Computed values

CaHf<sub>2</sub>N<sub>4</sub>Sc in Imma, no. 74, (1 1 0) face, 9.1 Å slab by r2SCAN+D3(BJ)-ATM => surface energy 1.51 J m-2